Calculated properties

When the reaction [C2H3O2]* + Ru(acac)3 → acac* + [C2H3O2]Ru(acac)2 (Ru(acac)3 = tris(acetylacetonato)ruthenium) at a full inhibitor layer of acetic acid (bound by AcOH + OH* → C2H3O2* + H2O; 3.4 per nm²), less one molecule per cell, on OH-terminated amorphous SiO₂ (4.1 OH nm⁻²) (cell footprint 1.45 nm², gas pressure set to 10 Pa) is calculated with transition-state theory on HSE06-D3(BJ)//r2SCAN+rVV10 (remark: not checked against measurements; crowded by its periodic images; one patch of a glass that a learned potential made; the slab has a lower form; with estimated vibrations), the log10 of the rate constant from the adsorbed state in s⁻¹ at 250 °C is -12.8. When a surface Ru atom (bonded to 2 H and 9 Ru; level with the adsorbate-free surface's top heavy atom) beside reacted CF (turned into CHF (with H from the slab, on Ru)) on Ru(0001), with a full layer of H in fcc hollows (coverage 0.99 per nm²) is calculated with RPBE ΔSCF on r2SCAN+rVV10 geometries (remark: its lab check passed, but had no case like this; other products may be lower), the Ru 3d5/2 core-level binding energy (CLBE, Fermi-level reference, aligned to one measured peak) is 279.82 eV and the binding energy offset of the ruthenium 3d5/2 photoemission peak from the substrate's own peak is -0.18 eV. When a Ga atom (bonded to 4 O; 3.50 Å from the defect) at an O vacancy holding two H (charge +2; as one H on metal and a hydroxyl; the missing O was bonded to 2 In and 1 Ga; nearest metals Ga at 1.8 Å, In at 2.1 Å, In at 3.0 Å, Ga at 3.7 Å and Ga at 3.7 Å) in InGaZnO₄ in the amorphous phase is calculated with r²SCAN (remark: not checked against measurements; a learned potential made the glass; without the cell's charged background, about 0.2 eV higher per unit of positive charge; with the core hole its sign may differ), the initial-state Ga 1s core-level binding energy shift relative to the Ga average in the defect-free film is 0.24 eV and the initial-state Ga 1s core-level binding energy shift relative to the same atom in the defect-free structure is 0.17 eV. When S on O's site in monoclinic HfO2 (space group P21/c) (charge +3, spin 1/2, on the O site with 3 Hf at a mean 2.08 Å, about C1 symmetry, nucleus: Hf with 7 O at 2.09 to 2.25 Å and 1 S at 2.61 Å, 2.61 Å from the atom with the most spin) is calculated with HSE06 (remark: this charge is never the stable one), the local spin population from Voronoi analysis is 0.003 electrons and the d-orbital spin population in the atom's PAW sphere is 0.001 electrons.